DFT results

Task: estimate the GGA-PBEsol result for the (110) surface of Sb2AsS2 (space group C2/m) (7.3 Å film).
Answer: ionization energy 5.23 eV

Q: What does GGA-PBEsol give for the (010) surface of Al6As2PSb3 (space group Cm) (12.5 Å film)?
A: The ionization energy is 4.96 eV.

Task: estimate the GGA-PBEsol result for the (11-20) face of trigonal GaAlN2 (space group P3m1) (7.9 Å film).
Answer: ionization energy 5.76 eV

Task: estimate the GGA-PBE result for the (100) face of tetragonal Zr4CAs4 (space group I4/mmm) (9.3 Å film).
Answer: ionization energy 4.43 eV

Task: estimate the PBE+rVV10L result for the (010) surface of GeSi2 (space group Imm2) (5.9 Å film, hydrogen-capped).
Answer: ionization energy 4.88 eV

Q: What does vdW-DF2 give for the (110) face of chalcopyrite InGaP2 (8.0 Å film)?
A: The ionization energy is 5.48 eV.

Q: What does LDA give for the (001) face of α-cristobalite SiO2 (8.6 Å film)?
A: The ionization energy is 8.14 eV.
In the lab, SiO2 (amorphous) shows an ionisation energy of 9.4 eV.

Q: What does revPBE give for a (110) film of ZnSe (about 10 Å thick, with O for the outermost Se)?
A: The ionization energy is 4.99 eV.

Q: What does r²SCAN give for a sheet of AlN?
A: The ionization energy is 5.56 eV.

Q: What does r2SCAN+rVV10 give for the (010) face of wolframite-type ScTaO4 (11.4 Å film)?
A: The ionization energy is 7.35 eV.

Task: estimate the optB88-vdW result for the (11-20) surface of GaAlNAs (space group P3m1) (3.6 Å film).
Answer: ionization energy 5.64 eV

Q: What does GGA-PBEsol give for the (11-20) face of trigonal InAl2As3 (space group P3m1) (4.1 Å film)?
A: The ionization energy is 5.49 eV.

Q: What does GGA-PBE give for the (010) face of orthorhombic Al2GaP2As (space group Imm2) (11.7 Å film)?
A: The ionization energy is 5.33 eV.

Task: estimate the LDA result for a nanosheet of rhombohedral Sb2Te3 (space group R-3m) (1 layer).
Answer: ionization energy 4.30 eV

Task: estimate the LDA result for a nanosheet of δ-GaSe (4 layers).
Answer: ionization energy 5.45 eV
Measurements on GaSe (phase not stated) find an ionisation energy of 5.4 eV.

Q: What does r²SCAN give for the (010) face of monoclinic InAl2GaAs3Sb (space group Cm) (10.4 Å film)?
A: The ionization energy is 5.25 eV.